DFT results

Sc6InAlN8 [Cm], neutral Sc vacancy (site 4 of 6), 32-atom cell by hybrid DFT (HSE06) => calculated widest DOS gap near the Fermi level EF 1.738 eV, calculated energy of the lowest unoccupied state relative to the highest occupied state 0.000 eV
MgRbSbBr6 [#149], Cl_Br center, x_Cl = 16.7% by r²SCAN+D3(BJ)+SOC => calculated widest DOS gap near the Fermi level EF 3.022 eV, calculated energy of the lowest unoccupied state relative to the highest occupied state 3.022 eV
Cd6SSe2Te3 [#8], Vac_Se⁰ center (site 2 of 2), 36-atom simulation cell by DFT (r2SCAN) => calculated widest DOS gap near the Fermi level EF 1.147 eV, calculated energy of the lowest unoccupied state relative to the highest occupied state 1.147 eV
LiNaSiH6 [#149], Vac_H⁰ center, 72-atom simulation cell by GW (G₀W₀@r²SCAN) => calculated widest DOS gap near the Fermi level EF 2.544 eV, calculated energy of the lowest unoccupied state relative to the highest occupied state 1.944 eV
VMgO3 [#63], Se_O center (2-fold site), substituted fraction x = 1/18 by B3PW91 => calculated widest DOS gap near the Fermi level EF 3.329 eV, calculated energy of the lowest unoccupied state relative to the highest occupied state 3.329 eV, net spin magnetisation per cell 6 μB, maximum local spin moment 1.085 μB
Al5InP2As4 [#1], Si_As center (site 1 of 4), substituted fraction x = 1/8 by DFT-PBEsol => calculated widest DOS gap near the Fermi level EF 1.043 eV, calculated energy of the lowest unoccupied state relative to the highest occupied state 0.000 eV
Bi2Ge3O9 [P63/m] by M06-2X => calculated widest DOS gap near the Fermi level EF 7.675 eV, calculated energy of the lowest unoccupied state relative to the highest occupied state 7.675 eV
ZnCdGeO4 [#63], Vac_Zn⁰ center, 28-atom simulation cell by hybrid DFT (HSE06) => calculated widest DOS gap near the Fermi level EF 1.208 eV, calculated energy of the lowest unoccupied state relative to the highest occupied state 1.199 eV, net spin magnetisation per cell 2 μB, maximum local spin moment 0.790 μB
O2I [#14], Vac_O⁰ center (site 4 of 4), 24-atom simulation cell by HISS => calculated widest DOS gap near the Fermi level EF 3.009 eV, calculated energy of the lowest unoccupied state relative to the highest occupied state 3.009 eV
Cd2Pb2SSe3 [#1], Vac_Cd⁰ center (next to 2 S and 2 Se), 32-atom simulation cell by DFT (r2SCAN) (remark: doubtful) => calculated widest DOS gap near the Fermi level EF 1.267 eV
MoW3Se6Te2 [#44], Vac_Se⁰ center (next to 3 W), 24-atom simulation cell by TM => calculated widest DOS gap near the Fermi level EF 0.539 eV, calculated energy of the lowest unoccupied state relative to the highest occupied state 0.539 eV
Zn2CdMg2O5 [#119] by r²SCAN+D3(BJ) => calculated widest DOS gap near the Fermi level EF 1.562 eV, calculated energy of the lowest unoccupied state relative to the highest occupied state 1.562 eV
Mn2Mg25Se27 [#160], far configuration by hybrid DFT (HSE06) => calculated widest DOS gap near the Fermi level EF 3.266 eV, calculated energy of the lowest unoccupied state relative to the highest occupied state 3.266 eV, net spin magnetisation per cell 10 μB, maximum local spin moment 4.563 μB, pair interaction energy (negative = attractive) 0.000 eV
ZnHg4Cd3S8 [#6], Vac_S⁰ center (site 3 of 8), 32-atom simulation cell by SOGGA => calculated widest DOS gap near the Fermi level EF 0.878 eV, calculated energy of the lowest unoccupied state relative to the highest occupied state 0.878 eV
AlGa6N7 [#8], N_i⁰ center, 28-atom simulation cell by HISS => calculated widest DOS gap near the Fermi level EF 3.032 eV, calculated energy of the lowest unoccupied state relative to the highest occupied state 3.032 eV, net spin magnetisation per cell 1 μB, maximum local spin moment 0.412 μB
CaGe2O5 [#55], Cd_Ge center (5-fold site), substituted fraction x = 1/8 by PBEsol+U => calculated widest DOS gap near the Fermi level EF 2.311 eV, calculated energy of the lowest unoccupied state relative to the highest occupied state 0.198 eV